spinel Zr2CuS4, element: Cu by PBEsol, harmonic -> root-mean-square displacement of Cu along one axis at 298 K by PBEsol 0.100 Å